Zr2TiGeO8 (P2), Bi at the Ge position, substitution level 1/4; r2SCAN+D3(BJ); computed widest gap near the Fermi level 1.516 eV; computed gap between filled and empty levels 0.420 eV
ZrMo2O8 (zirconium molybdate) (P-3m1); HSE06+D3; lattice constant a 5.866 Å
y-yttrium pyrosilicate, Nb at the Si position (site 2 of 2), substitution level 1/8; OFR2 (remark: doubtful: it includes the strain energy of another functional's geometry); substitution energy 2.32 eV
Al2AsSb (Pm); GGA-PBEsol; shear modulus (Hill average) 32.92 GPa; Young's modulus (Hill average) 83.73 GPa; Poisson's ratio (Hill average) 0.272; Vickers hardness (empirical estimate) 4.971 GPa
LaNbO4 (P21), neutral La vacancy, 24-atom cell, from the pure elements; MACE-MPA-0 (machine-learned potential); defect formation energy 11.76 eV
Mn6Co6WGe5 (P-62m), well-separated dopants; PBEsol+DMFT; largest lasting moment of a d shell in the paramagnet 2.390 μB; largest instantaneous moment of a d shell 2.876 μB
LiSr2CuO4 (P4/mmm), Na at the Li position, substitution level 1/4; HISS; computed widest gap near the Fermi level 2.484 eV; computed gap between filled and empty levels 2.484 eV
(100)-oriented Ca3Pt2Au surface (Cmmm), film 9.8 angstroms in thickness; GGA-PBEsol; surface energy 0.72 J/m2
Nb4NiPt3Si8 (I-42m); SOGGA; volume 14.5 Å³/atom
BaMg7Al5 (Cm), neutral native Al interstitial, periodic cell with 26 atoms; GGA-PBEsol; density of states within about 0.4 eV of the Fermi level 0.409 states/eV per atom
(101)-oriented Y3Ni2Zn surface (P4/mmm), film 12.9 angstroms in thickness; HISS (remark: doubtful: it includes the strain energy of another functional's geometry); surface energy 1.46 J/m2
Ti3NbC2N2 (Pm), W at the Nb position (next to 4 C and 2 N), substitution level 1/4; GGA-PBEsol; density of states within about 0.4 eV of the Fermi level 0.350 states/eV per atom
Ge6Si5C (Pmm2), In at the Si position (site 2 of 5), substitution level 1/20; r²SCAN; lattice constant a 3.791 Å; lattice constant b 3.825 Å; lattice constant c 16.24 Å; mean distance from the doped site to its 4 nearest neighbours 2.527 Å; change in volume per atom 1.188 %
(010)-oriented HfTiNiSi3 surface (Amm2), film 7.4 angstroms in thickness; r²SCAN; work function 4.44 eV
Nb2Co3Cu (R-3m), neutral Co-on-Nb antisite, 24-atom cell, from the pure elements; SevenNet-l3i5 (machine-learned potential); defect formation energy 0.45 eV
InSiS3, 2D sheet; v2-sregTM; electron affinity 4.43 eV
Hf3FeN (Cmcm), Ga at the Fe position, substitution level 1/6; r²SCAN; lattice constant a 3.238 Å; lattice constant b 11.16 Å; lattice constant c 8.626 Å; mean distance from the doped site to its 6 nearest neighbours 2.728 Å; change in volume per atom 1.111 %
AgAlS2 (silver aluminium sulfide) (Pna2_1), (010) facet, film 7.9 angstroms in thickness; GGA-PBEsol; ionization energy 6.09 eV
Sc3As2 (Pnma); LDA+SOC; density of states within about 0.4 eV of the Fermi level 0.864 states/eV per atom
Rh2PtNi (P4/mmm); PBEsol+DMFT; largest lasting moment of a d shell in the paramagnet 0.372 μB; largest instantaneous moment of a d shell 1.290 μB
CuSiO3 (Pmma), Sc substituting for Cu, 25% Sc; PBEsol+DMFT (remark: not the ground state); largest lasting moment of a d shell in the paramagnet 0.898 μB; largest instantaneous moment of a d shell 0.962 μB
(110)-oriented Ta5VMo4 surface (P4/mmm), film 9.0 angstroms in thickness; SevenNet-0 (machine-learned potential); surface energy 2.60 J/m2
Nb5Ga4 (P6_3/mcm), In at the Ga position (9-fold site), substitution level 1/16; r2SCAN+SOC; density of states within about 0.4 eV of the Fermi level 0.455 states/eV per atom
Y2Zn2In (P4/mbm), neutral antisite In on the Y sublattice, periodic cell with 30 atoms; r²SCAN; density of states within about 0.4 eV of the Fermi level 0.619 states/eV per atom
(001)-oriented TaNbWMo3 surface (P2_1/m), film 8.5 angstroms in thickness; HSEsol; density of states within about 0.2 eV of the Fermi level 0.727 states/eV per atom
ZrCo2P2 (P-3m1); GGA-PBEsol; lowest optical phonon at the zone centre (negative if imaginary) 174.1 cm⁻¹
(001)-oriented In2SnO5 surface (Cmcm), film 15.7 angstroms in thickness; DFT-LDA; computed band gap 1.28 eV
MgIrP (Pnma), neutral interstitial H atom, pure-element reservoirs, 24-atom supercell; r2SCAN+SOC (remark: doubtful: it includes the strain energy of another functional's geometry); defect formation energy 0.81 eV
BiNbO4 (bismuth niobate) (C2/c), Mo at the Nb position, substitution level 1/4; r²SCAN (remark: doubtful: differences from other cells or methods may come from unequal k-meshes, smearings or other settings); largest spin moment on one atom 0.544 μB
CuBS2 (I-42d), In substituting for B, 1 in 8; HSE (remark: doubtful: it includes the strain energy of another functional's geometry); substitution energy 0.47 eV
(10-10)-oriented YPd2Sb surface (P6_3/mmc), film 11.7 angstroms in thickness; r²SCAN; work function 3.48 eV
MgVN2 (R-3m), (10-10) surface, 5.8 Å film; GGA-PBEsol; work function 4.11 eV